First-principles data

InTe, 2D sheet / HSE06@PBE / CBM depth below vacuum: 3.8 eV
Ge2SeTe, 2D sheet, +2% uniaxial strain in its plane, at right angles to a shortest lattice vector / LDA+SOC / CBM depth below vacuum: 3.9 eV
Hf2TeSeS2, 2D sheet, +1% biaxial strain in its plane / rSCAN / CBM depth below vacuum: 5.0 eV
Li3InGa2S6, 2D sheet / PBEsol / CBM depth below vacuum: 4.5 eV
AsP, 2D sheet, +1.5% biaxial strain in its plane / HSE06@PBE / CBM depth below vacuum: 3.5 eV
Sb2Te3, 2D sheet, +3% biaxial strain in its plane / r²SCAN+D3(BJ) / CBM depth below vacuum: 4.6 eV
CrMoO6, 2D sheet / r2SCAN (remark: doubtful) / CBM depth below vacuum: 6.9 eV
GeSnSe4, sheet, +1.6% biaxial strain in its plane / LDA / CBM depth below vacuum: 5.9 eV
HfSnS2Se2, sheet, +0.5% uniaxial strain along a shortest lattice vector / r2SCAN (remark: doubtful) / CBM depth below vacuum: 6.1 eV
GeSb2Se4, sheet, -1% biaxial strain in its plane / LDA (remark: doubtful) / CBM depth below vacuum: 5.7 eV
As2Te3, sheet / HSE06 / CBM depth below vacuum: 4.0 eV
InI, 2D sheet / PBEsol / CBM depth below vacuum: 2.8 eV
Bi2InSb3S9, 2D sheet / PBEsol (remark: doubtful) / CBM depth below vacuum: 5.0 eV
BiSbTe3, sheet / PBEsol / CBM depth below vacuum: 4.4 eV
AlN, 2D sheet, +0.8% biaxial strain in its plane / HSE06 / CBM depth below vacuum: 2.2 eV
Ga6Te3Se2S, sheet, +1.5% uniaxial strain along a shortest lattice vector / r2SCAN (remark: doubtful) / CBM depth below vacuum: 4.2 eV
Mo2Se3S, 2D sheet / HSE03 (remark: doubtful) / CBM depth below vacuum: 4.1 eV
BiSbSe2Te, 2D sheet / PBE0@PBE / CBM depth below vacuum: 4.3 eV
W2SSe3, 2D sheet / r2SCAN (remark: doubtful) / CBM depth below vacuum: 3.9 eV
PtS2, 2D sheet / PBE / CBM depth below vacuum: 4.6 eV
BiSbSeTe2, 2D sheet / LDA (remark: doubtful) / CBM depth below vacuum: 4.7 eV
Ga3P2N, 2D sheet / LDA / CBM depth below vacuum: 3.9 eV
MoSeTe, 2D sheet / HSE06 (remark: doubtful) / CBM depth below vacuum: 3.2 eV
WS2, sheet, +4.8% biaxial strain in its plane / PBEsol / CBM depth below vacuum: 4.6 eV